Simulation summary

crystal  case  theory  force pulling the Mo back (at 15.27 fs) [eV/Å]  force pulling the Mo back (at 31.71 fs) [eV/Å]  force pulling the Mo back (at 48.55 fs) [eV/Å]  force pulling the Mo back (at 68.2 fs) [eV/Å]  force pulling the Mo back (at 93.46 fs) [eV/Å]  force pulling the Mo back (at 127.15 fs) [eV/Å]
initially clean Mo(100) with 1.3 N atoms added per nm²  recoil ejection of Mo from the surface, out-of-plane outward kick to Mo, recoil energy 6.792 eV, surface bonds 9 Mo-Mo and 1 Mo-N, 0.60 Å below the highest atom, 0.79 nm² cell, T 0 K, one MD run  r2SCAN molecular dynamics  2.44  2.42  2.39  2.06  1.49  0.89